Calculated properties

cubic PbGe (lead germanide) [F-43m, no. 216] by r2SCAN+rVV10 → mean atomic volume 32 Å³ per atom
orthorhombic Mn2FeNi3 intermetallic [Pmmm, no. 47], -3% uniaxial strain along [100] by DFT (PBEsol) → largest Fe–ligand distance in the first coordination shell 2.486 angstrom
rhombohedral CdHgZn2Te4 (cadmium mercury zinc telluride) [R3m, no. 160] by Stillinger-Weber (force field) → lowest q = 0 optical phonon frequency ν_opt (minus sign if imaginary) 30.80 1/cm
zinc-blende SiC, +1.2% uniaxial strain along [001] by DFT-LDA → density ρ 3.266 g/cm^3, nearest-neighbor distance averaged over all atoms 1.878 angstrom, minimum first-shell distance around Si 1.878 angstrom, largest Si–ligand distance in the first coordination shell 1.878 angstrom, mean transverse normal strain -0.304 % [experiment: unstrained SiC (β (3C), F-43m): density = 3.21 g/cm³ (293 K)]